First-principles data

In the lab, MgCu2 (Fd-3m) shows a Debye temperature of 332 K (C15). Calculations on C15 MgCu2 with revPBE yield a longitudinal speed of sound of 4.89 km/s, a transverse speed of sound of 2.54 km/s and a Debye temperature of 342 K.